crystal & space group & system & functional & remark & result \\
\hline
pristine am-InGaZnO4 surface & - & surface Ga atom (bonded to 4 O, and to F of the adsorbate; 2.2 Å below the adsorbate-free surface's top heavy atom) beside intact adsorbed SiF4, surface coverage 0.86 nm⁻² & r2SCAN ΔSCF on r2SCAN+rVV10 geometries & its lab check passed, but had no case like this; one small patch, and a learned potential made the glass & core-level Ga 2p3/2 binding-energy shift (relative to the substrate's own line) 0.81 eV; initial-state part of the Ga 2p3/2 shift (relative to the substrate's own line) 0.41 eV; final-state (screening) part of the Ga 2p3/2 shift (relative to the substrate's own line) 0.40 eV \\
N2 on Mo(110) with one threefold-hollow O per two surface Mo atoms in a (2×1) arrangement & - & intact molecule, surface coverage 0.89 nm^-2 & rev-vdW-DF2 & not checked against measurements & adsorption energy (negative if bound) -0.32 eV \\
SiH2Cl2 adsorbed on Si0.5Ge0.5(100)-(2×1), with one Cl on each dimer atom & - & coverage 0.82 per nm², intact & ωB97M-V//r2SCAN+rVV10 & not checked against measurements; one random arrangement of the alloy & adsorption energy (negative if bound) -0.29 eV \\
m-ZrO2(-111) hydroxylated with 4.5 bridging OH nm⁻² & - & reaction Ru(tmm)(CO)3 → Ru(tmm)(CO)2* + CO (Ru(tmm)(CO)3 = tricarbonyl(trimethylenemethane)ruthenium), 1.33 nm² supercell & optB88-vdW//r2SCAN+rVV10 & not checked against measurements & reaction energy (from the separated reactants to the adsorbed products) 0.32 eV; reaction energy (from the separated reactants to the separated products) 0.43 eV; desorption energy of the gaseous product 0.11 eV \\
BH2F* dissociation to BHF* + H* at the (0001) surface of ruthenium & - & - & RPBE//rev-vdW-DF2 & a bond is so stretched that an adsorbate may be little more than its pieces; a reactant or product has no intact minimum & activation barrier from the adsorbed reactant 0.08 eV \\
otherwise clean Si(001)-2×1, strained by −3.0% in its plane & - & reaction SiH2* → SiH* + H* (decomposition of an adsorbed fragment; the group's H moves to a surface Si atom that is bonded to its site) bridging neighbouring atoms of two dimers in one row (Si and Si), 2.22 nm² cell & RPBE//r2SCAN+rVV10 & not checked against measurements & reaction energy (to the product, at the best site found) -0.51 eV \\
alpha-quartz SiO2 & P3221 & Cu on Si's site, charge -1, spin 1, about C2 symmetry, nucleus: O with 1 Si at 1.58 Å and 1 Cu at 1.81 Å, 1.81 Å from the atom with the most spin, mean of 2 alike & r2SCAN on HSE06 geometries & - & quadrupole coupling eQVzz/h of ¹⁷O -3.47 MHz; net spin on the atom (in its Voronoi cell) 0.171 electrons \\
bare AlN(10-10) & - & etch step CHF3(g) → CF2 (near the surface, with no covalent bond to it) + F (on 1 Al) + H (on 1 N) (CHF3 breaking its C-F bond), 0.93 nm² cell & RPBE//r2SCAN+rVV10 & not checked against measurements & activation barrier (from the adsorbed state) 0.18 eV; transition-state energy (relative to the separated reactants) 0.16 eV; reverse barrier 1.04 eV \\
monoclinic HfO2 & P21/c & Si on Hf's site next to interstitial O, charge -1, spin 1/2, about C1 symmetry, nucleus: Hf with 7 O at 2.06 to 2.20 Å, 2.14 Å from the atom with the most spin & r2SCAN on HSE06 geometries & this charge is never the stable one; the isotropic part lacks core polarization & isotropic ¹⁷⁷Hf hyperfine coupling a -9.05 MHz; axial ¹⁷⁷Hf hyperfine coupling b (A∥ = a + 2b) 0.73 MHz \\
dissociative attachment of a free electron to HfCl4 (gas phase, products HfCl3⁻ and Cl) & - & - & B2GP-PLYP-D3(BJ)//ωB97X-D3(BJ) & not checked against measurements & thermochemical threshold energy at 0 K 3.92 eV \\
amorphous Al2O3 with 7.2 F per nm² & - & reaction Al* + 3 F* + pyridine(g) → Al vacancy + AlF3(py)(g) (py = pyridine) at a top Al atom (originally bonded to 2 O and 2 F), 1.11 nm² cell & RPBE//r2SCAN+rVV10 & not checked against measurements; one patch of a glass that a learned potential made; the surface is metastable, as it has a lower form & overall reaction energy per atom removed 0.22 eV \\
polar Pca2₁ phase of HfO2 with 6.25 cat.% Nb and N on 3.12% of anion sites & - & σ = 0, single SQS configuration, Hf30Nb2O62N2 & r2SCAN+rVV10 & - & effective coordination number of Nb 6.2; mean bond length of Nb 2.053 Å; effective coordination number of Hf 6.8; mean bond length of Hf 2.132 Å; effective coordination number of O 3.4; mean bond length of O 2.127 Å \\